crystal; system; method; remark; result
CoAl(110)/FE-Hf₀.₅Zr₀.₅O₂(001) (Pca2_1)/CoAl(110) junction at zero bias (short circuit); 8 cation planes thick, ordered alloy, CsCl-type CoAl strained to fit the film, abrupt single-domain model, polarization counted from cubic fluorite, polarized from bottom to top, with one O moved from the film's outermost layer into the electrode at the bottom interface, one per 79 Å², neutral cell, planes counted from the interface that the polarization points away from; r²SCAN+rVV10; "not checked against measurements; the electrode is strained by up to 6.9%"; "mean net Bader charge on the cations of cation layer 1 2.49 e; mean net Bader charge on the cations of cation layer 2 2.67 e; mean net Bader charge on the cations of cation layer 3 2.67 e; mean net Bader charge on the cations of cation layer 4 2.67 e; mean net Bader charge on the cations of cation layer 5 2.67 e; mean net Bader charge on the cations of cation layer 6 2.67 e"
gas-phase dissociative ionization e⁻ + SiMeCl → SiMe⁺ + Cl + 2 e⁻; -; CCSD(T)//ωB97X-D3(BJ); not checked against measurements; thermodynamic threshold (T = 0 K) 11.51 eV
the gas-phase ion-pair formation e⁻ + dmp → (CH3)2NCH2CH2⁺ (rearranged) + CH2⁻ + e⁻; parent molecule: 3-dimethylaminopropyl radical; r²SCAN-D4//ωB97X-D3(BJ); not checked against measurements; thermodynamic threshold (T = 0 K) 8.23 eV
N/Rh(211) adlayer system with atomic N; slab cell with a surface area of 1.07 nm²; r²SCAN+rVV10//rev-vdW-DF2; "the surface itself rearranges; lies above a mixture of thinner and denser layers in rev-vdW-DF2; the slab's lower magnetic state isn't used"; mean reaction energy per adsorbate for forming the adlayer from N₂(g), at 11.2 nm⁻² 0.08 eV